Compound  Case  Method  Product-state bond length of the newly formed Si–Ge bond [Å]  Product-state bond length of the newly formed Si–H bond [Å]
hydrogen-covered germanium (001) 2×1 surface  reaction Si3H8(g) + H* → Si2H5* + SiH4(g) (exchange with a surface group; the molecule's Si atom gives one of its own H atoms to the leaving group, and takes the surface's) at a surface Ge atom, 2.56 nm² surface cell  r2SCAN+rVV10  2.39  1.49